First-principles data

Within r²SCAN+SOC, the (11-20) surface of Ti$_{4}$RuAlN$_{2}$ [P-6m2] (7.3 Å thin film) is found to have a density of states within about 0.2 eV of the Fermi level of 0.656 states/eV per atom. The (10-10) surface of TiCu$_{3}$Al$_{2}$ [P6$_{3}$/mmc] (7.1 Å thin film) was studied in r²SCAN, where its density of states within about 0.2 eV of the Fermi level equals 0.623 states/eV per atom. The (10-10) surface of ScCuGe [P-62m] (11.1 Å film) was studied in r²SCAN+SOC, where its density of states within about 0.2 eV of the Fermi level equals 0.271 states/eV per atom. Within vdW-DF2, the (110) surface of ordered NbW$_{0.8}$Mo$_{0.2}$ [P4/mmm] (9.1 Å thin film) (remark: doubtful) is found to have a density of states within about 0.2 eV of the Fermi level of 0.842 states/eV per atom. The (010) surface of La$_{5}$Ga$_{2}$ [Ibam] (15.0 Å thin film) was studied in HSE, where its density of states within about 0.2 eV of the Fermi level equals 0.979 states/eV per atom. Within DFT-LDA, the (110) surface of Ta$_{2}$MoFe [Fm-3m] (6.6 Å thin film) (remark: doubtful) is found to have a density of states within about 0.2 eV of the Fermi level of 1.109 states/eV per atom. The (10-11) surface of CaSn2Bi2 [R-3m] (3.9 Å film) was studied in SOGGA, where its density of states within about 0.2 eV of the Fermi level equals 0.609 states/eV per atom. Within r²SCAN, the (10-11) surface of Ba$_{2}$CuZn [P6$_{3}$/mmc] (11.2 Å thin film) is found to have a density of states within about 0.2 eV of the Fermi level of 0.934 states/eV per atom.